Within DD-r2SCANH, SrBa2PbTeSe3 (Pm) is found to have a calculated smallest valence-to-conduction band gap at the same k-point of 3.335 eV.